According to HSE06 hybrid DFT, H interstitial near the Ge(001) interface with GeO2 (bonded to 2 Ge (charge +1) or 1 Ge (charge -1), 6.3 Å into Ge from interface 1) (remark: one site in one model; its depth differs with its charge; this method missed its lab check) has a defect level (+1/-1) above E_V of germanium of 0.33 eV, a CTL (+1/-1) depth below the Ge CBM of 0.33 eV, a (+1/-1) charge transition level above the a-GeO2 VBM of 3.86 eV and an E_C − E_t (+1/-1, a-GeO2) of 1.33 eV.